{"compound": "GaPb/amorphous Al2O3 stack", "method": "r2SCAN", "remark": "a learned potential made the glass", "work function Φ of the detached electrode [eV]": 3.96, "unrelaxed W_sep [J/m^2]": 0.399}
{"compound": "Nb3V/amorphous Al2O3 stack", "method": "r2SCAN", "remark": "a learned potential made the glass", "work function Φ of the detached electrode [eV]": 3.87, "unrelaxed W_sep [J/m^2]": 2.97}
{"compound": "Ga on amorphous Al2O3", "method": "r2SCAN", "remark": "a learned potential made the glass", "work function Φ of the detached electrode [eV]": 4.22, "unrelaxed W_sep [J/m^2]": 0.748}
{"compound": "Ti3Cd/amorphous ZrO2 stack", "method": "r2SCAN", "remark": "a learned potential made the glass", "work function Φ of the detached electrode [eV]": 3.54, "unrelaxed W_sep [J/m^2]": 3.46}
{"compound": "Au3Ca on amorphous ZrO2", "method": "r2SCAN", "remark": "a learned potential made the glass", "work function Φ of the detached electrode [eV]": 2.91, "unrelaxed W_sep [J/m^2]": 1.68}
{"compound": "MoOs on amorphous Al2O3", "method": "r2SCAN", "remark": "a learned potential made the glass", "work function Φ of the detached electrode [eV]": 4.12, "unrelaxed W_sep [J/m^2]": 2.29}
{"compound": "IrZn/amorphous HfO2 stack", "method": "r2SCAN", "remark": "a learned potential made the glass", "work function Φ of the detached electrode [eV]": 4.17, "unrelaxed W_sep [J/m^2]": 1.43}
{"compound": "LaTl/amorphous HfO2 stack", "method": "r2SCAN", "remark": "a learned potential made the glass", "work function Φ of the detached electrode [eV]": 2.65, "unrelaxed W_sep [J/m^2]": 2.64}
{"compound": "ScTi/amorphous ZrO2 stack", "method": "r2SCAN", "remark": "a learned potential made the glass", "work function Φ of the detached electrode [eV]": 3.26, "unrelaxed W_sep [J/m^2]": 4.75}
{"compound": "Sb3Sc/amorphous HfO2 stack", "method": "r2SCAN", "remark": "a learned potential made the glass", "work function Φ of the detached electrode [eV]": 3.35, "unrelaxed W_sep [J/m^2]": 1.76}
{"compound": "Hf3Ba on amorphous ZrO2", "method": "r2SCAN", "remark": "a learned potential made the glass", "work function Φ of the detached electrode [eV]": 2.63, "unrelaxed W_sep [J/m^2]": 2.82}
{"compound": "Al3Ga/amorphous HfSiO4 stack", "method": "r2SCAN", "remark": "a learned potential made the glass", "work function Φ of the detached electrode [eV]": 4.18, "unrelaxed W_sep [J/m^2]": 1.16}
{"compound": "NbRh/amorphous Al2O3 stack", "method": "r2SCAN", "remark": "a learned potential made the glass", "work function Φ of the detached electrode [eV]": 4.07, "unrelaxed W_sep [J/m^2]": 2.04}
{"compound": "Lu/amorphous Al2O3 stack", "method": "r2SCAN", "remark": "a learned potential made the glass", "work function Φ of the detached electrode [eV]": 3.01, "unrelaxed W_sep [J/m^2]": 5.00}
{"compound": "HfIn on amorphous Al2O3", "method": "r2SCAN", "remark": "a learned potential made the glass", "work function Φ of the detached electrode [eV]": 3.95, "unrelaxed W_sep [J/m^2]": 1.07}
{"compound": "Y3Au/amorphous HfO2 stack", "method": "r2SCAN", "remark": "a learned potential made the glass", "work function Φ of the detached electrode [eV]": 2.99}
{"compound": "BaPt on amorphous Al2O3", "method": "r2SCAN", "remark": "a learned potential made the glass", "work function Φ of the detached electrode [eV]": 2.19, "unrelaxed W_sep [J/m^2]": 1.48}
{"compound": "La3Hf/amorphous HfO2 stack", "method": "r2SCAN", "remark": "a learned potential made the glass", "work function Φ of the detached electrode [eV]": 2.81}
{"compound": "Ta3Re/amorphous ZrO2 stack", "method": "r2SCAN", "remark": "a learned potential made the glass", "work function Φ of the detached electrode [eV]": 4.02, "unrelaxed W_sep [J/m^2]": 3.71}
{"compound": "BaHf/amorphous Al2O3 stack", "method": "r2SCAN", "remark": "a learned potential made the glass", "work function Φ of the detached electrode [eV]": 2.29, "unrelaxed W_sep [J/m^2]": 2.03}
{"compound": "Mo3Lu/amorphous HfO2 stack", "method": "r2SCAN", "remark": "a learned potential made the glass", "work function Φ of the detached electrode [eV]": 3.26, "unrelaxed W_sep [J/m^2]": 3.30}
{"compound": "Cr/amorphous HfO2 stack", "method": "r2SCAN", "remark": "a learned potential made the glass", "work function Φ of the detached electrode [eV]": 4.03, "unrelaxed W_sep [J/m^2]": 3.07}
{"compound": "Ga3Ni/amorphous HfO2 stack", "method": "r2SCAN", "remark": "a learned potential made the glass", "work function Φ of the detached electrode [eV]": 4.28, "unrelaxed W_sep [J/m^2]": 0.787}
{"compound": "IrZr/amorphous ZrO2 stack", "method": "r2SCAN", "remark": "a learned potential made the glass", "work function Φ of the detached electrode [eV]": 3.52, "unrelaxed W_sep [J/m^2]": 3.72}
{"compound": "W3Ga/amorphous HfO2 stack", "method": "r2SCAN", "remark": "a learned potential made the glass", "work function Φ of the detached electrode [eV]": 4.34, "unrelaxed W_sep [J/m^2]": 1.52}
{"compound": "Rh on amorphous Al2O3", "method": "r2SCAN", "remark": "a learned potential made the glass", "work function Φ of the detached electrode [eV]": 4.78, "unrelaxed W_sep [J/m^2]": 1.41}
{"compound": "Sr3Ir/amorphous ZrO2 stack", "method": "r2SCAN", "remark": "a learned potential made the glass", "work function Φ of the detached electrode [eV]": 2.62}
{"compound": "CdMg on amorphous HfO2", "method": "r2SCAN", "remark": "a learned potential made the glass", "work function Φ of the detached electrode [eV]": 3.49, "unrelaxed W_sep [J/m^2]": 1.72}
{"compound": "Mo3Ti on amorphous Al2O3", "method": "r2SCAN", "remark": "a learned potential made the glass", "work function Φ of the detached electrode [eV]": 3.86, "unrelaxed W_sep [J/m^2]": 2.50}
{"compound": "Be3Ti/amorphous ZrO2 stack", "method": "r2SCAN", "remark": "a learned potential made the glass", "work function Φ of the detached electrode [eV]": 3.99, "unrelaxed W_sep [J/m^2]": 3.69}
{"compound": "Tc3Ti/amorphous ZrO2 stack", "method": "r2SCAN", "remark": "a learned potential made the glass", "work function Φ of the detached electrode [eV]": 3.94, "unrelaxed W_sep [J/m^2]": 3.35}
{"compound": "HfSr/amorphous Al2O3 stack", "method": "r2SCAN", "remark": "a learned potential made the glass", "work function Φ of the detached electrode [eV]": 2.58, "unrelaxed W_sep [J/m^2]": 2.66}